HSE06 run on AuCu3Al2(001) surface (space group I41/amd), 5.7-Å-thick slab (remark: doubtful) finished: vacuum work function = 4.48 eV
LDA run on Ti3Ir2Ge3(10-10) surface (space group P-62m), 18.3-Å-thick slab finished: vacuum work function = 4.89 eV
r²SCAN+rVV10 run on SrCo2N2(100) surface (space group I4/mcm), 6.0-Å-thick slab finished: vacuum work function = 3.07 eV
r²SCAN+rVV10 run on Cd4SnSe5(100) surface (space group I4/mmm), 6.0-Å-thick slab finished: vacuum work function = 4.64 eV
PBEsol run on HfV2P(100) surface (space group Cmcm), 5.0-Å-thick slab finished: vacuum work function = 3.64 eV
optB86b-vdW run on L12 PdCu3(311) surface (space group Pm-3m), 6.6-Å-thick slab finished: vacuum work function = 4.89 eV
HSE06 run on CaPtGa2, film with its surfaces parallel to the (010) planes, slab thickness of about 10 Å finished: vacuum work function = 2.79 eV
vdW-DF-cx run on VPd, film with its surfaces parallel to the (001) planes, slab thickness of about 12 Å finished: vacuum work function = 4.72 eV